Computed values

[LAK] vacancy on an O site in a stack of m-HfO₂(010) with Mo(110) electrodes on both sides, 3-fold Hf-coordinated site in m-HfO₂, 7.1 Å from the electrode's outermost plane at interface 2, 9.4×10¹³ cm⁻² (remark: one site in one model): q at E_F of the electrode = 0.00 e, electrons donated by the defect to the electrode (Bader) = 0.02
[r2SCAN] Al in place of Hf in a stack of (010) monoclinic HfO₂ between (001) TiN electrodes, 7-fold O-coordinated site in m-HfO₂, 10.7 Å from the electrode's outermost plane at interface 1, 9.4×10¹³ cm⁻² (remark: one site in one model): q at E_F of the electrode = -1 e, electrons donated by the defect to the electrode (Bader) = -0.45, atoms-in-molecules (AIM) net charge on the aluminum atom = 2.60 e, shortest bond length of the Al atom, to O = 1.84 angstrom
[HSE06] C_O in orthorhombic Hf₀.₅Zr₀.₅O₂ between TiN(111) electrodes with 5.6 extra O per nm², site bound to 2 Hf and 1 Zr in the o-Hf₀.₅Zr₀.₅O₂ layer, 6.7 Å away from the electrode's terminating plane at interface 1, defect density 6.3 × 10¹³ cm⁻² (remark: one site in one model; run without spin): q at E_F of the electrode = -2 e, electrons donated by the defect to the electrode (Bader) = -0.88, shortest bond length of the C atom, to Zr = 2.06 angstrom, atoms-in-molecules (AIM) net charge on the carbon atom = -1.86 e
[HSE06] O interstitial in a stack of monoclinic ZrO₂(010) between two TiN(001) electrodes, inside the monoclinic ZrO₂ film, 9.2 Å off the outer plane of electrode atoms at interface no. 2, 9.2×10¹³ defects per square centimeter (remark: one site in one model; the defect moves or rebonds away from this site): q at E_F of the electrode = -2 e, electrons donated by the defect to the electrode (Bader) = -0.82, shortest bond length of the O atom, to Zr = 2.01 angstrom, atoms-in-molecules (AIM) net charge on the oxygen atom = -1.33 e